{"formula": "Co₂GeLaSi", "sg": "I4mm", "xc": "r2SCAN", "ρ(300 K) [uOhm cm]": 20}